{"formula": "nitryl fluoride", "sg": "C2/c, No. 15", "xc": "r²SCAN+rVV10", "energy of formation [eV/atom]": -0.53}
{"formula": "Ga3AlO6", "sg": "Cm", "xc": "DFT-r2SCAN", "shear modulus [GPa]": 87, "Young's modulus [GPa]": 226}
{"formula": "CuPN2", "sg": "I-42d", "case": "temperature: 300", "xc": "DFT-HSE06", "lattice thermal conductivity along c at 300 K by the Boltzmann equation in HSE06 [W/(m K)]": 21.28}
{"formula": "AlO6Ta2", "sg": "P42/mnm, No. 136", "xc": "HSE06, on the structure from r²SCAN, of the electrons alone, at long wavelengths", "birefringence": 0.819, "refractive index": 2.428}
{"formula": "AgGaMg2S4", "sg": "I-42m, No. 121", "case": "(102) surface", "xc": "DFT-r2SCAN", "ionization energy [eV]": 5.87}
{"formula": "Ni3O14PdTl4", "sg": "R-3m, No. 166", "xc": "r²SCAN+U", "shear modulus [GPa]": 96, "Young's modulus [GPa]": 249}
{"formula": "CaNbO3", "sg": "Pnma", "xc": "DFT-r2SCAN", "shear modulus [GPa]": 83, "Young's modulus [GPa]": 215}
{"formula": "Co7Fe5Si4", "sg": "P-43m, No. 215", "xc": "DFT-r2SCAN", "bulk modulus [GPa]": 238}